At the r2SCAN with semicore states level, an In atom (bonded to 5 O at 2.07 to 2.28 Å) in amorphous mixed oxide of indium, gallium and zinc in the atomic proportions 10:1:1 (quenched sample no. 5, free of defects) (remark: such values missed their lab check, which had only other elements; a learned potential made the glass) shows a C_Q(¹¹⁵In) of 290 MHz.
According to HSE06, the v_{Ga}–Mn_{Ga} center in wurtzite GaN (charge -2, spin 3/2, about Cs symmetry, nucleus: Ga with 4 N at 1.94 to 1.96 Å, 3.21 Å from the atom with the most spin, mean of 2 alike) (remark: may be spin-contaminated; the isotropic part lacks core polarization) has an isotropic hyperfine parameter a(⁶⁹Ga) of 7.24 MHz and an anisotropic part (A∥ − a_iso)/2 of the ⁶⁹Ga hyperfine interaction of 0.61 MHz.
According to G0W0@ωB97X-D3(BJ)//ωB97X-D3(BJ), gaseous In(OAc) (name: (acetato)indium) has an IE of occupied level 1, numbered from the top with degenerate levels merged of 9.1 eV.
According to PBEsol (partly with r2SCAN force constants) + T-matrix and Boltzmann transport, the point defect B_{i} in ZB GaAs (defects of charge -1, ignoring scattering from mobile carriers) (remark: the same calculation in r2SCAN missed its lab check on dopants that give free carriers; the defect's scattering is probably a little low; from a small supercell, whose images affect the defect strongly) has a lattice thermal conductivity at 300 K for a defect concentration of 1 × 10¹⁷ cm⁻³ of 35.8 W/(m·K), a lattice thermal conductivity (LTC) with 1 × 10^18 defects/cm^3 at T = 300 K of 34.5 W/(m·K), a κph (T = 300 K, n_def = 1 × 10¹⁹ cm⁻³) of 26.9 W/(m·K), a kph (300 K, defect conc. 1e20 cm⁻³) of 13.2 W/(m·K) and a 300 K lattice thermal conductivity at a defect density of 1E21 cm-3 of 4.84 W/(m·K).
At the harmonic transition-state theory on r2SCAN+rVV10//rev-vdW-DF2 level, the reaction CH3NH2* → CH2NH2* + H* on Al-terminated NiAl(100) (remark: the same calculation in rev-vdW-DF2 missed its lab check on barriers) shows a log10 k_fwd (s⁻¹) at 200 °C of 0.9, a log10 k_fwd (s⁻¹) at 300 °C of 2.9, a log10 k_fwd (s⁻¹) at 400 °C of 4.3, a 300 °C reverse rate constant per site at unit coverages, log10(k/s⁻¹) of -3.3 and a log10 of the reactive sticking probability at 300 °C of -0.6.
At the HSE06 level, Ga on Mg's site next to Ga on Mg's site in MgO in Fm-3m (charge -1, spin 1/2, about C2h symmetry) (remark: this charge is never the stable one) shows a N↑ − N↓ summed over all Ga atoms of 0.52 electrons, a N↑ − N↓ summed over all Mg atoms of 0.02 electrons and a N↑ − N↓ summed over all O atoms of 0.46 electrons.
At the r2SCAN+rVV10 level, the etch step (*N)SiCl3 + HCl(g) → *NH + SiCl4(g) (HCl breaking the last Si-N back bond; once the site has reacted with 2 HCl) on β-Si3N4(0001) surface with 6.0 Cl atoms and 6.0 NH groups per nm² (1.50 nm² surface cell) (remark: includes the strain of a crowded layer) shows a ΔZPE‡ (relative to the adsorbed state) of -0.03 eV, a ΔZPE (separated reactants → TS) of -0.01 eV, a zero-point vibrational energy (ZPVE) correction to the pre-reaction adsorption energy of 0.02 eV and a ZPVE term in ΔEr (sep. reactants → sep. products) of 0.14 eV.
According to r2SCAN+rVV10, the reaction O-SiH3* + MeNH2 → O-SiH2(NHMe)* + H2 (co-reactant's ligand exchange; following O-H* + SiH3(NiPr2) → O-SiH3* + HNiPr2; the grafted Si is bonded to one O of the surface) on α-cristobalite SiO2(101) with 4.9 single silanols per nm² (1.63 nm² cell) has a d_Si–N (newly formed bond, final state) of 1.73 Å and a d_H–O (newly formed bond, final state) of 1.01 Å.
According to harmonic transition-state theory on optB88-vdW//rev-vdW-DF2, SiCl2OH* → SiCl2* + OH* on the Mo/Si-terminated tetragonal MoSi2(110) surface (remark: the same calculation in rev-vdW-DF2 missed its lab check on barriers) has a 300 °C reverse rate constant per site at unit coverages, log10(k/s⁻¹) of 11.1.
At the RPBE//r2SCAN+rVV10 level, the reaction O-H* + Si2Cl6 → O-Si(SiCl3)Cl2* + HCl (first ligand exchange; SiCl3 = trichlorosilyl) on Ge(100)-(2×1) with 0.5 ML OH and 0.5 ML H, one of each per dimer, every OH on the same side of the dimer row (1.28 nm² surface cell) (remark: not checked against measurements) shows an E_ads of the unreacted molecule (negative = bound) of 0.74 eV, a ΔE_rxn from the separated reactants to the separated products of 0.19 eV, an energy of reaction from isolated reactants to adsorbed products, before any product desorbs of 0.48 eV and a product desorption energy of -0.28 eV.
At the harmonic transition-state theory on rev-vdW-DF2 level, cleavage of AlCl3* into AlCl2* + Cl* on an Al3Ta(110) slab terminated by Al and pre-covered by 8.6 CH3 per nm² (surface cell area 1.4 nm²) (remark: this method missed its lab check on clean surfaces' barriers; the layer has a lower arrangement that the search missed; any barrier to entering the layer is left out; no saddle was found on the path; may be too fast, as any rise to the separated fragments isn't counted) shows a common logarithm of the reaction probability per surface collision from the gas phase at 300 °C, layer blocking not included of -13.3.
At the r2SCAN+rVV10 level, the band of the C-O stretch of O bonded to C and three Mo (one mode per cell) at the reacting site after the step W(CO)6 → W(CO)5* + CO* on clean Mo(110) (cell area 1.1 nm²) (remark: the product may have lower forms) shows an average length of the bonds undergoing the stretching vibration of 1.348 Å and a longitudinal interatomic force constant (Cartesian IFC) of the bond of 23.8 eV/Å².
According to LAK on r2SCAN geometries, an O atom (bonded to 1 In and 2 Zn; 3.69 Å from the defect) at an O vacancy (charge +2; the missing O was bonded to 3 In; nearest metals In at 2.3 Å, In at 2.7 Å, In at 2.8 Å, Zn at 2.9 Å and Zn at 3.0 Å) in amorphous indium-zinc oxide (2:1 In:Zn) (remark: such values missed their lab check; a learned potential made the glass; includes a lasting rearrangement of the glass) has an electric quadrupole coupling constant C_Q of the O-17 nucleus of -2.30 MHz.
According to GGA-PBEsol, B_1 on W(211) (remark: the same calculation in r2SCAN+rVV10 missed its lab check on barriers; the saddle lies beneath the surface) has a ΔE_hop, second easiest direction of 1.563 eV.
At the HSE06 level, the point defect Ag_{Sn} in tetragonal rutile SnO2 (total magnetic moment 0 μB for q = +1 and 1 μB for q = 0) shows a configuration-coordinate difference ΔQ between the q = +1 and q = 0 equilibrium geometries of 1.55 amu^½ Å and a maximum atomic displacement between charge states +1 and 0 of 0.16 Å.
At the r2SCAN+rVV10 level, Ta(NtBu)(NEt2)3 adsorbed on bare AlN(10-10) (coverage 0.59 per nm², intact) (remark: not checked against measurements; partly dissociated, with a bond stretched by over 18%) shows a ΔE_ads (negative means binding) of -4.60 eV.